Calculated properties

Task: estimate the ωB97M-V//ωB97X-D3(BJ) result for Br loss from RuBr2⁺ to give RuBr⁺ in the gas phase (remark: not checked against measurements; a ground state's spin is unsure).
Answer: 0 K dissociation energy 1.91 eV

Task: estimate the DFT-PBEsol result for the W solute atom at the (111) surface of Cu (space group Fm-3m, no. 225) (12.4 Å terraces separated by type-A steps on unreconstructed (557), with one W atom adsorbed at a terrace site for every 7.6 Å of step) (remark: converged only to about 0.04 eV).
Answer: work-function shift Δφ with respect to the clean surface -0.46 eV

Q: What does TASK on r2SCAN geometries give for bromine-doped SnO2 (space group P42/mnm) with 3.12% of the oxygen substituted (1.7×10²¹ dopant atoms/cm³) (periodic array of neutral dopants, at the undoped r2SCAN lattice, site symmetry m, no spin-orbit coupling) (remark: the same calculation in HSE06 missed its lab check; another form is close in energy, and other methods may prefer it)?
A: The rigid-band blue shift of the absorption edge of the undoped host at the same electron density is 1.736 eV, the optical effective mass m*_opt from rigidly filling the undoped host's conduction band with as many electrons is 0.458 m_0 and the bare plasma frequency ωp of the pristine host under rigid-band n-type doping to the same carrier density is 2.28 eV.

Task: estimate the ωB97X-D3(BJ) result for the homogeneous gas-phase protolytic reaction between SiHCl3 and CH3OH producing SiHCl2OCH3 and HCl.
Answer: Si–Cl bond distance (reacting bond, first reactant) 2.03 Å, Mayer bond order of the first reactant's reacting silicon–chlorine bond 1.22, Hirshfeld partial charge on the Si atom of the first reactant 0.35 e, R_H–O (reacting bond in reactant 2) 0.96 Å and second-reactant Mayer bond order for the H–O bond that undergoes reaction 0.98

Task: estimate the ωB97M-V//ωB97X-D3(BJ) result for the gas-phase dissociative electron attachment e⁻ + GeCl(OMe) → GeCl⁻ + OCH3 (remark: not checked against measurements).
Answer: 0 K thermochemical limit for the reaction 2.65 eV

Q: What does HSE06 ΔSCF give for a Hf atom (bonded to 8 O at 2.05 to 2.63 Å; 2.4 Å into the amorphous HfO2 from the interface) in a stack of a-HfO2-coated a-In2O3 (remark: atoms' shifts narrowly missed their lab check; one small model of the interface; the frozen core made Hf's shifts 21% too large in test molecules)?
A: The Hf 4f binding energy shift relative to the average inside the amorphous HfO2 is -0.46 eV.

Task: estimate the hybrid DFT (HSE06) result for Er-doped polar orthorhombic HfO2 (Pca2₁) with Er on 18.8% of cation sites and charge-compensating vacancies on 4.69% of O sites (no applied stress, random alloy modelled by one Hf26Er6O61 SQS, single-domain, axis convention: 1 the longest axis, 3 parallel to P on the fluorite-referenced branch) (remark: not checked against measurements; the polar phase is strongly distorted).
Answer: C11 337 GPa, C22 404 GPa, C33 404 GPa, C23 129 GPa, C13 105 GPa and C12 117 GPa

Task: estimate the CCSD(T)//ωB97X-D3(BJ) result for the gas-phase DEA reaction BrNO + e⁻ → NO⁻ + Br (remark: not checked against measurements).
Answer: 0 K thermochemical limit for the reaction 1.09 eV

Q: What does TASK give for a Si vacancy with added H near the interface of SiO2 on the polar faces of 4H-SiC (depth 3.2 Å in the 4H-SiC, SiO2 on Si-face (0001), interface 1) (remark: one site in one model; the defect moves or rebonds away from this site; the same calculation in HSE06 missed its lab check)?
A: The thermodynamic transition level ε(+1/-1) relative to the 4H-SiC valence band maximum is 0.71 eV.

Q: What does r2SCAN-D4//rev-vdW-DF2 give for the sublimation 2 Al(tmeda)H3(s) → Al2C12H38N4(g) (chain structure, space group P21/c, 4 formula units per primitive cell) (remark: the same calculation in rev-vdW-DF2 missed its lab check on differences between like compounds)?
A: The E_sub (no ZPE or thermal corrections) is 165.8 kJ/mol and the enthalpy of sublimation at 298 K is 159.7 kJ/mol.

Q: What does LAK on r2SCAN geometries give for an O atom (bonded to 1 In and 2 Ga at 1.84 to 2.28 Å) in a-InGaZnO4 (low density, 4.75 g/cc) (quenched, defect-free, sample ID 2) (remark: such values missed their lab check; a learned potential made the glass)?
A: The C_Q(¹⁷O) is 4.23 MHz.

Task: estimate the ωB97X-D3(BJ) result for gaseous MoH2F3 (name: trifluorodihydridomolybdenum).
Answer: minimum F atomic spin population (Hirshfeld) 0.02 and highest Hirshfeld-partitioned spin population at a single F center 0.08

Task: estimate the DFT (r2SCAN) result for a C–N defect pair (C_O–N_O) in alpha-quartz SiO2 (charge +1, C1 symmetry, local vibrational mode: the highest of 2, mainly a stretch of N-C) (remark: its lab check passed, but had no case like this).
Answer: harmonic vibrational frequency 1390 cm-1, ν̃_harm (¹⁴N → ¹⁵N at the defect's N) 1369 cm-1 and harmonic frequency with ¹³C substituted for ¹²C at the defect C atom 1360 cm-1

Task: estimate the DFT (r2SCAN) result for P on Ge's site next to Si on Ge's site in diamond-cubic Ge (space group Fd-3m) (at the measured lattice, charge +1, atom: Ge with 1 P at 2.43 Å and 3 Ge at 2.46 to 2.47 Å, 2.4 Å from the defect).
Answer: ground-state partial charge on germanium from Bader analysis 0.15 e and change in Ge Bader charge relative to the perfect crystal 0.15 e

Q: What does r2SCAN+rVV10//rev-vdW-DF2 give for AlH2I on Al/Rh-terminated RhAl(110) (remark: the same calculation in rev-vdW-DF2 missed its lab check on binding energies; a bond is so stretched that an adsorbate may be little more than its pieces; some starts fell apart, so it may be short-lived)?
A: The harmonic Gibbs free energy of adsorption at 10 Pa and 200 °C is -2.46 eV, the harmonic Gibbs free energy of adsorption at 10 Pa and 300 °C is -2.22 eV and the harmonic Gibbs free energy of adsorption at 10 Pa and 400 °C is -1.97 eV.

Q: What does r2SCAN+rVV10 give for Mo(C6H6)2 adsorbed on the amorphous Al2O3 surface carrying 7.2 OH per square nanometre (molecular adsorption, coverage 0.90 nm⁻²) (remark: one small patch, and a learned potential made the glass; the surface is metastable, as it has a lower form)?
A: The substrate deformation energy E_def,sub is 0.04 eV, the deformation energy of the adsorbate is 0.02 eV, the interaction energy (E_int) of the distorted fragments, adsorbate and surface is -0.97 eV and the E_ads,nl (nonlocal dispersion part of the adsorption energy) is -0.56 eV.

Task: estimate the TASK on r2SCAN geometries result for 4H-SiC:Te (P63mc, [Te] = 1.0×10²¹ cm⁻³, 2.08% of Si sites) (ordered array of neutral impurities on hexagonal (h) sites, 4 nearest-neighbor C, pure host's r2SCAN lattice, local symmetry 3m, spin-orbit coupling neglected) (remark: not checked against measurements; another form is close in energy, and other methods may prefer it; one dopant per cell can't show mixed charge states).
Answer: number of delocalized host-band carriers per dopant atom 0.00

Task: estimate the ωB97M-V/SMD//B3LYP-D4 with 12 explicit outer waters result for [Mg(OH)(H2O)5]+ in water (singlet state, octahedral geometry).
Answer: avg. total IAO charge on outer H₂O 0.17 e

Q: What does harmonic transition-state theory on rev-vdW-DF2 give for the surface step SiH2F(ads) → SiHF(ads) + H(ads) on CsCl-structured RuSi(110) with mixed Ru/Si termination (remark: this method missed its lab check on barriers)?
A: The log10 of the forward rate constant in s⁻¹ at 200 °C is 8.4, the log10 of the forward rate constant in s⁻¹ at 300 °C is 9.4, the log10 of the forward rate constant in s⁻¹ at 400 °C is 10.0 and the log10 of the reverse rate coefficient in s⁻¹ per surface site at 300 °C, for unit coverages of the reacting species is 10.7.

Task: estimate the transition-state theory on HSE06-D3(BJ)//r2SCAN+rVV10 result for the reaction Si-H* + MoO2Cl2 → Si-(MoO2Cl2·H)* on Si(110) surface with each topmost Si atom capped by one hydrogen atom (1.25 nm² supercell, gas pressure 10 Pa) (remark: r2SCAN+rVV10 missed its lab check on sticking probabilities; the product can fall back, so it assumes a further step that takes 1 s; with estimated vibrations).
Answer: log10(net TOF / s⁻¹) at 150 °C, without competing reactions -5.5, log10(net TOF / s⁻¹) at 250 °C, without competing reactions -6.9, log10(net TOF / s⁻¹) at 350 °C, without competing reactions -8.0 and log10(net TOF / s⁻¹) at 450 °C, without competing reactions -8.7

Task: estimate the DFT-PBEsol result for the Σ = 57 (871)/[-111] symmetrical tilt boundary in BCC tantalum (remark: not checked against measurements; may depend on the cell's size).
Answer: interfacial work of separation 4.51 J m-2

Task: estimate the PBEsol on r2SCAN geometries result for solute Cu atoms in Rh (space group Fm-3m, no. 225) (remark: the same calculation in r2SCAN missed its lab check on differences between solutes).
Answer: equilibrium vacancy-mechanism diffusion activation energy Q, measured from its lowest-energy site 3.95 eV

Q: What does r2SCAN+rVV10 give for the reaction TaCl5 → TaCl4* + Cl* at a full inhibitor layer of butanethiol (bound by BuSH → C4H9* + S* + ½ H2; 2.7 per nm²) on pristine W(110) (lateral cell area: 1.48 nm²) (remark: not checked against measurements; the inhibitors move aside, over an unknown barrier; the top may be a constrained point on the way into the layer)?
A: The saddle-point energy relative to the isolated reactants is -0.51 eV.

Q: What does ωB97M-V//ωB97X-D3(BJ) give for gaseous CoCpCl?
A: The 2S + 1 of the lowest-energy spin state is 4.

Q: What does hybrid DFT (HSE06) give for C in an interstitial position in wurtzite AlN (charge +1, spin 1/2, about Cs symmetry, nucleus: N with 1 C at 1.24 Å and 2 Al at 1.91 Å, with the most spin)?
A: The Np↑ − Np↓ in the atom's PAW sphere is 0.308 electrons.

Q: What does r2SCAN+rVV10 give for w-AlN:B with B at 4.17% of cation sites ((0001) film, equibiaxial strain +2%, one SQS realization (Al46B2N48), lowest unconstrained path found for polarization switching in 48 f.u.) (remark: not checked against measurements)?
A: The polarization switching barrier is 79.4 meV per formula unit.

Task: estimate the rev-vdW-DF2 result for Nb5Si3 (space group I4/mcm) (remark: not checked against measurements).
Answer: Gibbs formation energy at 200 °C, harmonic phonons -0.625 eV per atom, Gibbs formation energy at 300 °C, harmonic phonons -0.619 eV per atom and Gibbs formation energy at 400 °C, harmonic phonons -0.613 eV per atom

Q: What does r2SCAN+rVV10 + spin-orbit coupling give for Sb_Sn in free-standing puckered monolayer SnSe (remark: one charge is never the lowest in HSE06 (negative U); such values missed their lab check)?
A: The (+/0) defect level above the top of the valence band is 0.95 eV, the (+/0) defect level below the bottom of the conduction band is 0.35 eV, the (+1/0) transition level referenced to vacuum is -3.70 eV, the (0/−) defect level above the top of the valence band is 0.78 eV, the (0/−) defect level below the bottom of the conduction band is 0.52 eV and the (0/-1) transition level referenced to vacuum is -3.86 eV.

Q: What does PBEsol ΔSCF on HSE06 geometries give for an O atom (bonded to 4 Hf at 2.10 to 2.27 Å; 5.4 Å into the orthorhombic HfO2 from the interface) in a stack of orthorhombic HfO2(100) film on an amorphous Al2O3 substrate (remark: atoms' shifts narrowly missed their lab check; one small model of the interface)?
A: The O 1s XPS chemical shift referenced to the mean line in the interior of the orthorhombic HfO2 is 0.23 eV, the initial-state part of the O 1s shift (relative to the mean line inside the orthorhombic HfO2) is 0.20 eV and the final-state (screening) part of the O 1s shift (relative to the mean line inside the orthorhombic HfO2) is 0.03 eV.

Task: estimate the r2SCAN+rVV10//rev-vdW-DF2 result for skutterudite IrP3 (remark: not checked against measurements).
Answer: heat of formation at 298 K from solid iridium and black phosphorus, with harmonic phonons -0.735 eV per atom

Q: What does harmonic transition-state theory on optB88-vdW//rev-vdW-DF2 give for the reaction Mo(N(CH3)2)2* → Mo(N(CH3)2)* + N(CH3)2* on Si-terminated Mo3Si(110) (remark: the same calculation in rev-vdW-DF2 missed its lab check on barriers)?
A: The log10 of the forward rate constant in s⁻¹ at 200 °C is 7.8, the log10 of the forward rate constant in s⁻¹ at 300 °C is 9.0, the log10 of the forward rate constant in s⁻¹ at 400 °C is 9.8 and the log10 of the reverse rate coefficient in s⁻¹ per surface site at 300 °C, for unit coverages of the reacting species is 11.8.

Q: What does DFT (r2SCAN) give for a F–vacancy defect pair (F_O–V_O) in rutile GeO2 (charge +1, atom: Ge with 4 O at 1.85 to 1.93 Å and 1 F at 2.09 Å, 1.7 Å from the defect)?
A: The ground-state partial charge on germanium from Bader analysis is 1.98 e and the change in Ge Bader charge relative to the perfect crystal is -0.60 e.